| compound | system | theory | remark | ⁶⁹Ga isotropic hyperfine coupling [MHz] | anisotropic part (A∥ − a_iso)/2 of the ⁶⁹Ga hyperfine interaction [MHz] |
|---|---|---|---|---|---|
| GaN | Li_Ga-Sc_Ga, charge -1, spin 1/2, about C1 symmetry, nucleus: Ga with 4 N at 1.93 to 1.95 Å, 1.94 Å from the atom with the most spin, the lower in isotropic coupling's size of 2 such | r2SCAN on HSE06 geometries | the isotropic part lacks core polarization; in a test radical the isotropic part was over 25% off the all-electron value | -98.5 | -0.46 |